Simulation summary

* Ti₃O (P3̄1c, No. 163), structure optimized with r2SCAN: r2SCAN ballistic conductance per unit area across the (0001) plane 0.285 ×10¹⁵ S/m², ballistic conductance per unit area across the (101̄0) plane 0.162 ×10¹⁵ S/m², ballistic conductance per unit area across the (112̄0) plane 0.165 ×10¹⁵ S/m², ballistic conductance per unit area across the (101̄1) plane 0.199 ×10¹⁵ S/m²
* LiCa₂Si₃ (Pnnm, No. 58), relaxed using the r2SCAN functional, c the shortest axis and b the longest: HSE06 ballistic conductance per unit area across the (111) plane 0.264 ×10¹⁵ S/m²
* Li₂AuBi (F4̄3m, No. 216), structure optimized with r2SCAN: r2SCAN (remark: the lattice has imaginary phonons at 295 K in one or more functionals) ballistic conductance per unit area across the (001) plane 0.202 ×10¹⁵ S/m², ballistic conductance per unit area across the (110) plane 0.188 ×10¹⁵ S/m², ballistic conductance per unit area across the (111) plane 0.186 ×10¹⁵ S/m²
* B19 MoIr (Pmma, No. 51), r2SCAN-relaxed structure, b < a < c: LAK ballistic conductance per unit area across the (001) plane 0.888 ×10¹⁵ S/m², ballistic conductance per unit area across the (100) plane 1.09 ×10¹⁵ S/m², ballistic conductance per unit area across the (010) plane 1.12 ×10¹⁵ S/m², ballistic conductance per unit area across the (110) plane 1.15 ×10¹⁵ S/m², ballistic conductance per unit area across the (101) plane 1.04 ×10¹⁵ S/m², ballistic conductance per unit area across the (011) plane 1.09 ×10¹⁵ S/m²
* Pt₈In₂As (P4/mmm, No. 123), structure optimized with r2SCAN: LAK ballistic conductance per unit area across the (001) plane 0.310 ×10¹⁵ S/m², ballistic conductance per unit area across the (100) plane 0.357 ×10¹⁵ S/m², ballistic conductance per unit area across the (110) plane 0.367 ×10¹⁵ S/m², ballistic conductance per unit area across the (101) plane 0.356 ×10¹⁵ S/m², ballistic conductance per unit area across the (111) plane 0.365 ×10¹⁵ S/m²
* LaCoGe₃ (I4mm, No. 107), structure optimized with r2SCAN: HSE06 ballistic conductance per unit area across the (001) plane 0.374 ×10¹⁵ S/m², ballistic conductance per unit area across the (100) plane 0.339 ×10¹⁵ S/m², ballistic conductance per unit area across the (110) plane 0.351 ×10¹⁵ S/m², ballistic conductance per unit area across the (101) plane 0.358 ×10¹⁵ S/m², ballistic conductance per unit area across the (111) plane 0.355 ×10¹⁵ S/m²
* Pt2Mo-type VNi₂: PBEsol (remark: not checked against measurements) ballistic conductance per unit area across the (001) plane 0.626 ×10¹⁵ S/m², ballistic conductance per unit area across the (100) plane 1.49 ×10¹⁵ S/m², ballistic conductance per unit area across the (010) plane 1.18 ×10¹⁵ S/m², ballistic conductance per unit area across the (110) plane 1.39 ×10¹⁵ S/m², ballistic conductance per unit area across the (101) plane 1.43 ×10¹⁵ S/m², ballistic conductance per unit area across the (011) plane 1.09 ×10¹⁵ S/m²
* PtSn4-type IrSn₄, relaxed using the r2SCAN functional, c the shortest axis and b the longest: HSE06 ballistic conductance per unit area across the (111) plane 0.401 ×10¹⁵ S/m²
* LuNi₂Si₂ (I4/mmm, No. 139): TASK (remark: not checked against measurements) ballistic conductance per unit area across the (001) plane 0.875 ×10¹⁵ S/m², ballistic conductance per unit area across the (100) plane 0.703 ×10¹⁵ S/m², ballistic conductance per unit area across the (110) plane 0.666 ×10¹⁵ S/m², ballistic conductance per unit area across the (101) plane 0.744 ×10¹⁵ S/m², ballistic conductance per unit area across the (111) plane 0.692 ×10¹⁵ S/m², average Sharvin conductance per unit area over all plane orientations 0.770 ×10¹⁵ S/m²
* Y₂ReC₂ (Pnma, No. 62), r2SCAN-relaxed structure, b < a < c: HSE06 ballistic conductance per unit area across the (001) plane 0.195 ×10¹⁵ S/m², ballistic conductance per unit area across the (100) plane 0.331 ×10¹⁵ S/m², ballistic conductance per unit area across the (010) plane 0.251 ×10¹⁵ S/m², ballistic conductance per unit area across the (110) plane 0.313 ×10¹⁵ S/m², ballistic conductance per unit area across the (101) plane 0.291 ×10¹⁵ S/m², ballistic conductance per unit area across the (011) plane 0.266 ×10¹⁵ S/m²
* Y11Ni4In9 (Cmmm), r2SCAN structure, axes c < a < b: r²SCAN + spin-orbit coupling ballistic conductance per unit area across the (001) plane 0.391 ×10¹⁵ S/m², ballistic conductance per unit area across the (100) plane 0.185 ×10¹⁵ S/m², ballistic conductance per unit area across the (010) plane 0.151 ×10¹⁵ S/m², ballistic conductance per unit area across the (110) plane 0.180 ×10¹⁵ S/m², ballistic conductance per unit area across the (101) plane 0.385 ×10¹⁵ S/m², ballistic conductance per unit area across the (011) plane 0.388 ×10¹⁵ S/m²
* NaSi₆ (Cmcm, No. 63), r2SCAN-optimized geometry with lattice parameters a < b < c: PBEsol ballistic conductance per unit area across the (001) plane 0.279 ×10¹⁵ S/m², ballistic conductance per unit area across the (100) plane 0.449 ×10¹⁵ S/m², ballistic conductance per unit area across the (010) plane 0.172 ×10¹⁵ S/m², ballistic conductance per unit area across the (110) plane 0.428 ×10¹⁵ S/m², ballistic conductance per unit area across the (101) plane 0.440 ×10¹⁵ S/m², ballistic conductance per unit area across the (011) plane 0.214 ×10¹⁵ S/m²
* Mg₂Pb (magnesium plumbide) (Pnma, No. 62), r2SCAN-relaxed structure, b < a < c: HSE06 ballistic conductance per unit area across the (001) plane 0.223 ×10¹⁵ S/m², ballistic conductance per unit area across the (100) plane 0.259 ×10¹⁵ S/m², ballistic conductance per unit area across the (010) plane 0.280 ×10¹⁵ S/m², ballistic conductance per unit area across the (110) plane 0.288 ×10¹⁵ S/m², ballistic conductance per unit area across the (101) plane 0.251 ×10¹⁵ S/m², ballistic conductance per unit area across the (011) plane 0.279 ×10¹⁵ S/m²
* antifluorite dirhodium phosphide: TASK (remark: not checked against measurements) ballistic conductance per unit area across the (001) plane 0.800 ×10¹⁵ S/m², ballistic conductance per unit area across the (110) plane 0.769 ×10¹⁵ S/m², ballistic conductance per unit area across the (111) plane 0.780 ×10¹⁵ S/m², average Sharvin conductance per unit area over all plane orientations 0.780 ×10¹⁵ S/m²
* YTe₃ (yttrium tritelluride) (Cmcm, No. 63), structure optimized with r2SCAN, axes chosen so that b > c > a: HSE06 (remark: without dispersion, so weakly bound layers or chains may lie too far apart) ballistic conductance per unit area across the (001) plane 0.492 ×10¹⁵ S/m², ballistic conductance per unit area across the (100) plane 0.492 ×10¹⁵ S/m², ballistic conductance per unit area across the (010) plane 0.0220 ×10¹⁵ S/m², ballistic conductance per unit area across the (110) plane 0.485 ×10¹⁵ S/m², ballistic conductance per unit area across the (101) plane 0.411 ×10¹⁵ S/m², ballistic conductance per unit area across the (011) plane 0.486 ×10¹⁵ S/m²
* NbPtSi (Pnma, No. 62), r2SCAN-relaxed structure, b < a < c: PBEsol ballistic conductance per unit area across the (001) plane 0.410 ×10¹⁵ S/m², ballistic conductance per unit area across the (100) plane 0.330 ×10¹⁵ S/m², ballistic conductance per unit area across the (010) plane 0.420 ×10¹⁵ S/m², ballistic conductance per unit area across the (110) plane 0.392 ×10¹⁵ S/m², ballistic conductance per unit area across the (101) plane 0.370 ×10¹⁵ S/m², ballistic conductance per unit area across the (011) plane 0.399 ×10¹⁵ S/m²
* HfGe2 (Cmcm), r2SCAN structure, axes c < a < b: LAK ballistic conductance per unit area across the (111) plane 0.389 ×10¹⁵ S/m²
* LuNi₂Ge₂ (I4/mmm, No. 139): r²SCAN + spin-orbit coupling (remark: not checked against measurements) ballistic conductance per unit area across the (001) plane 0.765 ×10¹⁵ S/m², ballistic conductance per unit area across the (100) plane 0.639 ×10¹⁵ S/m², ballistic conductance per unit area across the (110) plane 0.619 ×10¹⁵ S/m², ballistic conductance per unit area across the (101) plane 0.680 ×10¹⁵ S/m², ballistic conductance per unit area across the (111) plane 0.643 ×10¹⁵ S/m², average Sharvin conductance per unit area over all plane orientations 0.695 ×10¹⁵ S/m²
* L12 NbRu₃: HSE06 (remark: not checked against measurements; this method has a lower state, which isn't used) ballistic conductance per unit area across the (001) plane 1.52 ×10¹⁵ S/m², ballistic conductance per unit area across the (110) plane 1.50 ×10¹⁵ S/m², ballistic conductance per unit area across the (111) plane 1.53 ×10¹⁵ S/m², average Sharvin conductance per unit area over all plane orientations 1.53 ×10¹⁵ S/m²
* La₂CuGe₆ (Amm2, No. 38), r2SCAN-relaxed structure, b < a < c: r²SCAN + spin-orbit coupling ballistic conductance per unit area across the (111) plane 0.320 ×10¹⁵ S/m²
* YAuSn (P6₃mc, No. 186), structure optimized with r2SCAN: r²SCAN + spin-orbit coupling ballistic conductance per unit area across the (0001) plane 0.0449 ×10¹⁵ S/m², ballistic conductance per unit area across the (101̄0) plane 0.0662 ×10¹⁵ S/m², ballistic conductance per unit area across the (112̄0) plane 0.0684 ×10¹⁵ S/m², ballistic conductance per unit area across the (101̄1) plane 0.0632 ×10¹⁵ S/m²
* YPb₃ (Pm3̄m, No. 221), structure optimized with r2SCAN: PBEsol ballistic conductance per unit area across the (001) plane 0.748 ×10¹⁵ S/m², ballistic conductance per unit area across the (110) plane 0.723 ×10¹⁵ S/m², ballistic conductance per unit area across the (111) plane 0.716 ×10¹⁵ S/m²
* ZrPtSi (Pnma), r2SCAN structure, axes b < a < c: HSE06 (remark: its Fermi surface is small, so slight doping could change this greatly) ballistic conductance per unit area across the (001) plane 0.0410 ×10¹⁵ S/m², ballistic conductance per unit area across the (100) plane 0.0382 ×10¹⁵ S/m², ballistic conductance per unit area across the (010) plane 0.0600 ×10¹⁵ S/m², ballistic conductance per unit area across the (110) plane 0.0566 ×10¹⁵ S/m², ballistic conductance per unit area across the (101) plane 0.0402 ×10¹⁵ S/m², ballistic conductance per unit area across the (011) plane 0.0565 ×10¹⁵ S/m²
* Sc2RuIn (P4/mmm): r²SCAN + spin-orbit coupling (remark: not checked against measurements) ballistic conductance per unit area across the (001) plane 0.473 ×10¹⁵ S/m², ballistic conductance per unit area across the (100) plane 0.304 ×10¹⁵ S/m², ballistic conductance per unit area across the (110) plane 0.341 ×10¹⁵ S/m², ballistic conductance per unit area across the (101) plane 0.378 ×10¹⁵ S/m², ballistic conductance per unit area across the (111) plane 0.380 ×10¹⁵ S/m², average Sharvin conductance per unit area over all plane orientations 0.410 ×10¹⁵ S/m²